At the r2SCAN level, orthorhombic Zr6Rh5Pd (Immm, #71) shows a Zr 4d orbital occupancy per atom of 2.9, an EF-referenced center of mass of the occupied Zr 4d partial DOS of -2.95 eV, a Rh 4d orbital occupancy per atom of 8.3, an EF-referenced center of mass of the occupied Rh 4d partial DOS of -3.24 eV, a Pd 4d orbital occupancy per atom of 9.2 and an EF-referenced center of mass of the occupied Pd 4d partial DOS of -4.06 eV.
At the r2SCAN level, cubic Mg2PdAg (Fm-3m, #225) shows a Pd 4d orbital occupancy per atom of 9.7, an EF-referenced center of mass of the occupied Pd 4d partial DOS of -3.03 eV, an Ag 4d orbital occupancy per atom of 9.9 and an EF-referenced center of mass of the occupied Ag 4d partial DOS of -5.50 eV.
According to r2SCAN, tetragonal Ir2MoSi (P4/mmm, #123) has an Ir 5d orbital occupancy per atom of 8.0, an EF-referenced center of mass of the occupied Ir 5d partial DOS of -4.51 eV, a Mo 4d orbital occupancy per atom of 5.2, an EF-referenced center of mass of the occupied Mo 4d partial DOS of -3.23 eV, a Si 3p orbital occupancy per atom of 2.7 and an EF-referenced center of mass of the occupied Si 3p partial DOS of -6.81 eV.
According to r2SCAN, trigonal AgZnAl (P3m1, #156) has an Ag 4d orbital occupancy per atom of 9.8, an EF-referenced center of mass of the occupied Ag 4d partial DOS of -5.65 eV, a Zn 3d orbital occupancy per atom of 10, an EF-referenced center of mass of the occupied Zn 3d partial DOS of -7.80 eV, an Al 3p orbital occupancy per atom of 2.3 and an EF-referenced center of mass of the occupied Al 3p partial DOS of -4.41 eV.
According to r2SCAN, orthorhombic CeAu4Si2 (Cmmm, #65) has a Si 3p orbital occupancy per atom of 3.0 and an EF-referenced center of mass of the occupied Si 3p partial DOS of -4.23 eV.
According to r2SCAN+U, monoclinic Na2TlNiO4 (P2/m, #10) has a Tl 6s orbital occupancy per atom of 0.8, an EF-referenced center of mass of the occupied Tl 6s partial DOS of -5.56 eV, a Tl 6p orbital occupancy per atom of 0.7, an EF-referenced center of mass of the occupied Tl 6p partial DOS of -3.35 eV, a Ni 3d orbital occupancy per atom of 8.1 and an EF-referenced center of mass of the occupied Ni 3d partial DOS of -3.37 eV.
At the r2SCAN+rVV10 level, monoclinic H10B2N2 (Pc, #7) shows a N 2p orbital occupancy per atom of 4.2, a centroid of the occupied N 2p PDOS (E_VBM = 0) of -5.63 eV, a H 1s orbital occupancy per atom of 0.7, a centroid of the occupied H 1s PDOS (E_VBM = 0) of -3.30 eV, a B 2p orbital occupancy per atom of 2.3 and a centroid of the occupied B 2p PDOS (E_VBM = 0) of -1.63 eV.
At the r2SCAN level, orthorhombic Sr2Rh5B4 (Fmmm, #69) shows a Rh 4d orbital occupancy per atom of 8.3, an EF-referenced center of mass of the occupied Rh 4d partial DOS of -3.03 eV, a B 2p orbital occupancy per atom of 2.4 and an EF-referenced center of mass of the occupied B 2p partial DOS of -3.68 eV.